According to rev-vdW-DF2, SiHCl₃* dissociation into SiCl₃* + H* on ScSi(010) (Sc/Si termination, c < a < b setting) (remark: this method missed its lab check; the path may rise further; it probably has a faster way to split; only an estimate, as no saddle converged; a reactant or product has no intact minimum; further bonds break past the saddle) has a TS energy vs. gas-phase reactant of -2.88 eV.

According to rev-vdW-DF2, the reaction MoH2(EtCp)2* → MoH2(cyclo[C(CH2CH2)CHCHCHCH])(EtCp)* + H* on Mo(110) precovered with 9.1 CO per nm² (1.75 nm² cell) (remark: this method missed its lab check on clean surfaces' barriers; the barrier may be far too high, as the path may not begin at the reactant's lowest pose) has a TS energy vs. gas-phase reactant of -0.74 eV and a ΔE_TS relative to the clean surface (gas-phase reference for both) of 3.33 eV.

According to RPBE//rev-vdW-DF2, the reaction HI* → H* + I* on Ir(111) precovered with 1.9 (MeCp) per nm² (1.61 nm² surface supercell) (remark: any barrier to entering the layer is left out; the saddle is mainly another motion than the bond's breaking) has a TS energy vs. gas-phase reactant of 0.56 eV.

At the rev-vdW-DF2 level, the reaction MoO2Cl2* → MoO2Cl* + Cl* on Si-terminated tetragonal MoSi2(112) precovered with 4.0 N(CH3)2 per nm² (1.24 nm² cell) (remark: this method missed its lab check on clean surfaces' barriers; the saddle has no imaginary mode on a rigid slab; the surface itself rearranges; any barrier to entering the layer is left out) shows a TS energy vs. gas-phase reactant of -2.46 eV.